Q: What does the study of adsorption in HSE06 (starting from r²SCAN's structures) give for Heusler GaNi₂Zr(110) (space group Fm3̄m)?
A: The E_ad of O using HSE06 is -2.02 eV, the E_ad of N using HSE06 is -1.92 eV and the E_ads(N) − E_ads(O) (HSE06) is 0.102 eV.

Task: estimate the the study of adsorption in HSE06 (starting from r²SCAN's structures) result for cubic MoNb₃(110) (space group Fm3̄m).
Answer: E_ad of O using HSE06 -2.206 eV

Task: estimate the the study of adsorption in HSE06 (starting from r²SCAN+rVV10's structures) result for the (010) surface of Cd2ZnTe3 (space group Cc).
Answer: E_ad of O using HSE06 2.14 eV, E_ad of S using HSE06 0.79 eV and E_ads(O) − E_ads(S) (HSE06) 1.36 eV

Q: What does the study of adsorption in HSE06 (starting from r²SCAN's structures) give for trigonal HfN₃Zr₂(101̄2) (space group P3̄m1)?
A: The E_ad of O using HSE06 is -1.054 eV.

Q: What does the study of adsorption in HSE06 (starting from r²SCAN's structures) give for the (110) surface of cubic BAs (space group F-43m)?
A: The E_ad of O using HSE06 is 0.04 eV, the E_ad of S using HSE06 is -0.37 eV and the E_ads(O) − E_ads(S) (HSE06) is 0.41 eV.

Q: What does the study of adsorption in HSE06 (starting from r²SCAN's structures) give for monoclinic AsNb₂Ni(100) (space group P2₁/m)?
A: The E_ad of O using HSE06 is -1.678 eV.

Task: estimate the the study of adsorption in HSE06 (starting from r²SCAN+rVV10's structures) result for the (11-20) surface of CuPt-ordered GaAlAs2 (space group R3m).
Answer: E_ad of O using HSE06 0.51 eV, E_ad of S using HSE06 -0.13 eV and E_ads(O) − E_ads(S) (HSE06) 0.64 eV

Task: estimate the the study of adsorption in HSE06 (starting from r²SCAN's structures) result for cubic Ga₂Ni₆Y₃(110) (space group Im3̄m).
Answer: E_ad of O using HSE06 -2.76 eV, E_ad of N using HSE06 -2.03 eV and E_ads(N) − E_ads(O) (HSE06) 0.734 eV

Q: What does the study of adsorption in HSE06 (starting from r²SCAN's structures) give for hexagonal AgSbSr(101̄2) (space group P6₃/mmc)?
A: The E_ad of O using HSE06 is 0.35 eV.

Q: What does the study of adsorption in HSE06 (starting from r²SCAN's structures) give for C₂GeTi₃ MAX phase(101̄0)?
A: The E_ad of O using HSE06 is -0.738 eV.